Computed values

Sr2LaMg3Pd6Hg3 (F222) was studied in SevenNet-0 (machine-learned potential), where its isotropic shear modulus μ (Hill approximation) equals 17.36 GPa, its Young's modulus (Voigt–Reuss–Hill average) equals 47.93 GPa, its frequency of the highest optical mode at Γ in the computed cell equals 223.5 cm^-1, its ΔE_mix vs. I-4m2 SrMgPd2Hg and I-4m2 LaMgPd2Hg equals -1.162 meV per atom, its VRH Poisson's ratio equals 0.381 and its longitudinal sound velocity v_l (polycrystalline) equals 3.353 km s⁻¹. Within PET-OMat-S (machine-learned potential), Ir5RhPt2Al8 (Fmmm) is found to have an isotropic shear modulus μ (Hill approximation) of 98.17 GPa, a Young's modulus (Voigt–Reuss–Hill average) of 254.6 GPa, a frequency of the highest optical mode at Γ in the computed cell of 326.5 cm^-1, a ΔE_mix vs. Pmmm Rh3PtAl4 and Pmmm Ir3PtAl4 of 0.283 meV per atom, a VRH Poisson's ratio of 0.297 and a longitudinal sound velocity v_l (polycrystalline) of 5.231 km s⁻¹. trigonal Al3CuPt (#156) was studied in PET-OMAD-S (machine-learned potential), where its isotropic shear modulus μ (Hill approximation) equals 61.93 GPa, its Young's modulus (Voigt–Reuss–Hill average) equals 158.5 GPa, its elastic constant C11 equals 194.5 GPa, its elastic constant C12 equals 84.85 GPa, its elastic constant C13 equals 63.33 GPa and its elastic constant C33 equals 271.3 GPa. cubic Zn2AuTi (#225) was studied in PET-OMAD-S (machine-learned potential), where its isotropic shear modulus μ (Hill approximation) equals 46.44 GPa, its Young's modulus (Voigt–Reuss–Hill average) equals 124.9 GPa, its elastic constant C11 equals 161.4 GPa, its elastic constant C12 equals 120.1 GPa, its elastic constant C44 equals 79.13 GPa and its VRH Poisson's ratio equals 0.344. Within MACE-MPA-0+D3(BJ) (machine-learned potential), Mg5HgO6 (C2/m) is found to have an isotropic shear modulus μ (Hill approximation) of 81.79 GPa, a Young's modulus (Voigt–Reuss–Hill average) of 207.8 GPa, a frequency of the highest optical mode at Γ in the computed cell of 596.8 cm^-1, a VRH Poisson's ratio of 0.270, a longitudinal sound velocity v_l (polycrystalline) of 6.760 km s⁻¹ and an aggregate shear-wave velocity V_S of 3.794 km s⁻¹. trigonal Al5Cu5Co2 (#156) was studied in SevenNet-l3i5 (machine-learned potential), where its isotropic shear modulus μ (Hill approximation) equals 44.06 GPa, its Young's modulus (Voigt–Reuss–Hill average) equals 119.3 GPa, its elastic constant C11 equals 177.3 GPa, its elastic constant C12 equals 109.1 GPa, its elastic constant C13 equals 104.9 GPa and its elastic constant C33 equals 239.7 GPa. Within MACE-MPA-0 (machine-learned potential), rhombohedral cesium dibromoiodate(I) (#166) is found to have an isotropic shear modulus μ (Hill approximation) of 3.77 GPa, a Young's modulus (Voigt–Reuss–Hill average) of 10.15 GPa, an elastic constant C11 of 17.60 GPa, an elastic constant C12 of 10.60 GPa, an elastic constant C13 of 4.13 GPa and an elastic constant C33 of 27.07 GPa. cubic AlFeCr2 (#216) was studied in SevenNet-0 (machine-learned potential), where its isotropic shear modulus μ (Hill approximation) equals 23.39 GPa, its Young's modulus (Voigt–Reuss–Hill average) equals 66.90 GPa, its elastic constant C11 equals 206.5 GPa, its elastic constant C12 equals 136.8 GPa, its elastic constant C44 equals 17.81 GPa and its VRH Poisson's ratio equals 0.430. MgSc2GeO6 (R3) was studied in DFT-PBEsol, where its isotropic shear modulus μ (Hill approximation) equals 84.26 GPa, its Young's modulus (Voigt–Reuss–Hill average) equals 216.3 GPa, its elastic constant C11 equals 314.5 GPa and its elastic constant C12 equals 147.4 GPa. Within MACE-MPA-0 (machine-learned potential), CdAs4 (P21/c) is found to have an isotropic shear modulus μ (Hill approximation) of 15.69 GPa, a Young's modulus (Voigt–Reuss–Hill average) of 42.46 GPa, a VRH Poisson's ratio of 0.353, a longitudinal sound velocity v_l (polycrystalline) of 3.543 km s⁻¹, an aggregate shear-wave velocity V_S of 1.689 km s⁻¹ and a Debye characteristic temperature from elastic data of 193.7 K. Sc3In2Al3N8 (P3m1) was studied in DFT-PBEsol, where its isotropic shear modulus μ (Hill approximation) equals 59.43 GPa, its Young's modulus (Voigt–Reuss–Hill average) equals 158.5 GPa, its elastic constant C11 equals 249.8 GPa and its elastic constant C12 equals 116.5 GPa. Within MACE-MPA-0 (machine-learned potential), Ir2Cu3 (R-3m) is found to have an isotropic shear modulus μ (Hill approximation) of 87.85 GPa, a Young's modulus (Voigt–Reuss–Hill average) of 230.6 GPa, an elastic constant C11 of 386.6 GPa, an elastic constant C12 of 161.7 GPa, an elastic constant C13 of 118.0 GPa and an elastic constant C33 of 302.1 GPa. Within PET-OMat-S (machine-learned potential), monoclinic AlGa2In2N5 (#5) is found to have an isotropic shear modulus μ (Hill approximation) of 84.20 GPa, a Young's modulus (Voigt–Reuss–Hill average) of 212.5 GPa, a VRH Poisson's ratio of 0.262, a Vickers hardness predicted by an empirical model of 12.71 GPa, a longitudinal sound velocity v_l (polycrystalline) of 6.639 km s⁻¹ and an aggregate shear-wave velocity V_S of 3.771 km s⁻¹. Within PET-OMat-S (machine-learned potential), monoclinic RhKSe2 (#12) is found to have an isotropic shear modulus μ (Hill approximation) of 28.55 GPa, a Young's modulus (Voigt–Reuss–Hill average) of 72.33 GPa, a VRH Poisson's ratio of 0.267, a longitudinal sound velocity v_l (polycrystalline) of 4.133 km s⁻¹, an aggregate shear-wave velocity V_S of 2.331 km s⁻¹ and a Debye characteristic temperature from elastic data of 268.8 K. Within MEAM (force field), monoclinic FeMnNi2 (#5) is found to have an isotropic shear modulus μ (Hill approximation) of 62.42 GPa, a Young's modulus (Voigt–Reuss–Hill average) of 166.5 GPa, a frequency of the highest optical mode at Γ in the computed cell of 282.3 cm^-1, a ΔE_mix vs. P2/m NiFe and P2/m NiMn of -8.556 meV per atom, a VRH Poisson's ratio of 0.334 and a longitudinal sound velocity v_l (polycrystalline) of 5.530 km s⁻¹. Na2BiInSe4 (P2/m) was studied in DFT-PBEsol, where its isotropic shear modulus μ (Hill approximation) equals 22.93 GPa, its Young's modulus (Voigt–Reuss–Hill average) equals 57.55 GPa and its VRH Poisson's ratio equals 0.255. orthorhombic NiCo2AgF8 (#65) was studied in DFT-PBEsol (remark: not the ground state), where its isotropic shear modulus μ (Hill approximation) equals 26.30 GPa, its Young's modulus (Voigt–Reuss–Hill average) equals 72.90 GPa, its largest on-site spin moment equals 2.780 μB, its VRH Poisson's ratio equals 0.386, its longitudinal sound velocity v_l (polycrystalline) equals 5.330 km s⁻¹ and its aggregate shear-wave velocity V_S equals 2.298 km s⁻¹. orthorhombic TiNi6Si2Ge2 (#38) was studied in MACE-MPA-0 (machine-learned potential), where its isotropic shear modulus μ (Hill approximation) equals 62.38 GPa, its Young's modulus (Voigt–Reuss–Hill average) equals 166.1 GPa, its frequency of the highest optical mode at Γ in the computed cell equals 391.4 cm^-1, its ΔE_mix vs. P-6m2 Ni6TiGe4 and P-6m2 Ni6TiSi4 equals -18.16 meV per atom, its VRH Poisson's ratio equals 0.332 and its longitudinal sound velocity v_l (polycrystalline) equals 5.840 km s⁻¹. Rb2PdBrCl2I (Amm2) was studied in DFT-HSE06, where its isotropic shear modulus μ (Hill approximation) equals 5.89 GPa, its Young's modulus (Voigt–Reuss–Hill average) equals 14.72 GPa, its ΔE_mix vs. Amm2 Rb2PdCl3I and Amm2 Rb2PdBr3I equals -0.283 meV per atom, its VRH Poisson's ratio equals 0.249, its longitudinal sound velocity v_l (polycrystalline) equals 2.236 km s⁻¹ and its aggregate shear-wave velocity V_S equals 1.292 km s⁻¹. Within DFT-r2SCAN, tetragonal YbCs2Cl4 (#139) is found to have an isotropic shear modulus μ (Hill approximation) of 10.21 GPa, a Young's modulus (Voigt–Reuss–Hill average) of 26.54 GPa, an elastic constant C11 of 51.97 GPa, an elastic constant C12 of 7.93 GPa, an elastic constant C13 of 9.57 GPa and an elastic constant C33 of 41.61 GPa. Within PET-MAD-S 1.6 (machine-learned potential), cubic Rh4MgSe8 (#216) is found to have an isotropic shear modulus μ (Hill approximation) of 13.59 GPa, a Young's modulus (Voigt–Reuss–Hill average) of 37.25 GPa, an elastic constant C11 of 61.50 GPa, an elastic constant C12 of 40.85 GPa, an elastic constant C44 of 16.34 GPa and a VRH Poisson's ratio of 0.370. Within DFT-PBEsol, tetragonal PdCs2H4 (#136) is found to have an isotropic shear modulus μ (Hill approximation) of 5.16 GPa, a Young's modulus (Voigt–Reuss–Hill average) of 13.68 GPa, an elastic constant C11 of 23.02 GPa, an elastic constant C12 of 10.30 GPa, an elastic constant C13 of 8.65 GPa and an elastic constant C33 of 18.23 GPa. orthorhombic Fe4Cs2SbP3 (#38) was studied in PET-OMat-S (machine-learned potential), where its isotropic shear modulus μ (Hill approximation) equals 22.25 GPa, its Young's modulus (Voigt–Reuss–Hill average) equals 55.06 GPa, its frequency of the highest optical mode at Γ in the computed cell equals 390.8 cm^-1, its VRH Poisson's ratio equals 0.237, its longitudinal sound velocity v_l (polycrystalline) equals 3.517 km s⁻¹ and its aggregate shear-wave velocity V_S equals 2.065 km s⁻¹. orthorhombic ZnGeSbAs (#24) was studied in MACE-MPA-0 (machine-learned potential), where its isotropic shear modulus μ (Hill approximation) equals 19.70 GPa, its Young's modulus (Voigt–Reuss–Hill average) equals 52.52 GPa, its frequency of the highest optical mode at Γ in the computed cell equals 223.8 cm^-1, its ΔE_mix vs. I-42d ZnGeAs2 and I-42d ZnGeSb2 equals 20.40 meV per atom, its VRH Poisson's ratio equals 0.333 and its longitudinal sound velocity v_l (polycrystalline) equals 3.863 km s⁻¹.